DFT results

| Formula | Symmetry | Method | Remark | ΔE_mix vs. P-4m2 Sr2PtCd3Ga4 and P-4m2 Sr2PtCd3Al4 [meV atom⁻¹] |
|---|---|---|---|---|
| Sr4Pt2Cd6AlGa7 | I-42m, no. 121 | HSE06 hybrid DFT | doubtful: the cell and its end members may not have kept one structure | 5.270 |